Computed values

Formula, System, Theory, Remark, Segregation energy from a substitutional site in bulk HfO2 (negative if bound) [eV]
Ti in place of Hf at the (110) twin boundary in m-HfO₂, "Hf-site substitution at 1.8 Å from the boundary plane, charge 0, 1.15 nm² per solute atom", r²SCAN, not checked against measurements, 0.09